Simulation summary

When a niobium dopant on a titanium site (NbTi) (site 2 of 3) in Ni6Ti5Mg in C2/m (1 in 10) is calculated with r²SCAN+rVV10, the DOS near EF (about ±0.4 eV) is 0.872 states/eV per atom. When an aluminum dopant on a nickel site (AlNi) in rhombohedral nickel carbide (16.7% Al) is calculated with r²SCAN, the DOS near EF (about ±0.4 eV) is 0.365 states/eV per atom. When Bi4Pd8Ag3Y in I4/mmm is calculated with MS0, the DOS near EF (about ±0.4 eV) is 0.427 states/eV per atom. We ran BLYP on Bi substituting for Sn (next to 1 Ge and 3 Sn) in Sn2GeSi in P63mc (1 in 16) and found that its DOS near EF (about ±0.4 eV) is 0.259 states/eV per atom. When a tungsten dopant on a tantalum site (WTa) in ZnNi6Ta in P4/mmm (1 in 4) is calculated with GGA-PBEsol, the DOS near EF (about ±0.4 eV) is 0.785 states/eV per atom. We ran mBEEF on cobalt monosilicide (CoSi) in R-3m and found that its DOS near EF (about ±0.4 eV) is 0.483 states/eV per atom, its DOS spin polarization near EF is -60.42 % and its largest local magnetic moment (spin contribution) is 0.928 μ_B. We ran r²SCAN+SOC on Re substituting for Ti in TiCu2Al in Fm-3m (1 in 8) and found that its DOS near EF (about ±0.4 eV) is 0.488 states/eV per atom. When a neutral vacancy on the scandium sublattice (VSc) (next to 6 Ga, 2 In and 6 Sc) in Ga5InSc6 in Immm (24-atom cell) is calculated with HISS, the DOS near EF (about ±0.4 eV) is 0.434 states/eV per atom. We ran r²SCAN on a neutral gallium-on-zirconium antisite defect (GaZr) in GaZr2Sb3 in P-4m2 (24-atom cell) and found that its DOS near EF (about ±0.4 eV) is 0.463 states/eV per atom. We ran GGA-PBEsol on Sn2BaGe2 in I4/mmm and found that its DOS near EF (about ±0.4 eV) is 0.392 states/eV per atom. We ran HSE on Ru2Co in P-3m1 and found that its DOS near EF (about ±0.4 eV) is 0.544 states/eV per atom, its DOS spin polarization near EF is -4.23 % and its largest local magnetic moment (spin contribution) is 2.088 μ_B. We ran rVV10 on a neutral In-on-Pd antisite (site 1 of 4) in Pd9CuIn2 in P4/mmm (24-atom cell) and found that its DOS near EF (about ±0.4 eV) is 0.755 states/eV per atom. We ran MGGAC on a neutral palladium-on-tin antisite defect (PdSn) in Sn2Pd13 in P-1 (30-atom cell) and found that its DOS near EF (about ±0.4 eV) is 1.158 states/eV per atom. We ran r²SCAN+rVV10 on SnCu2Te3 in Cm and found that its DOS near EF (about ±0.4 eV) is 0.170 states/eV per atom. We ran HSE on GaIn2Ag9 in P4/mmm and found that its DOS near EF (about ±0.4 eV) is 0.282 states/eV per atom. When a neutral vacancy on the tantalum sublattice (VTa) (next to 1 Al, 6 Ta and 7 W) in AlW5Ta6 in C2/m (24-atom cell) is calculated with GGA-PBEsol, the DOS near EF (about ±0.4 eV) is 0.771 states/eV per atom.